First-principles data

Calculations on the band of the scissor of CH2 bonded to C and Mo (one mode per cell) at the reacting site after the step O-MoCl4* + AlEt3 → O-MoEtCl3* + AlEt2Cl (earlier: MoCl5 binds at O-H and loses Cl as HCl) on (101) surface of α-cristobalite SiO2 with 4.9 Q³ silanols/nm² (simulation cell of 1.6 nm²) with rev-vdW-DF2 (remark: not checked against measurements; the product may have lower forms) yield an IR band intensity per simulation cell (electric field along the surface normal) of 3.7 km/mol.